Mg2La2BiSbO (space group Cmcm) by r2SCAN → volume 24.0 Å³/atom
Ti2Co2Cu (space group P4/mbm), (100) surface, 13.3 Å film by PBEsol → theoretical band gap 0.00 eV
Pt-Pd-Ag compound PtPd9Ag2 (space group P4/mmm, No. 123), substitutional Zn impurity at the Ag site (Zn_Ag), on 1 of 4 sublattice sites by HSE06 → substitution energy -1.64 eV
TiVO4 (space group Pmma), (110) surface, 5.3 Å film by PBEsol → net moment 0.16 μB/atom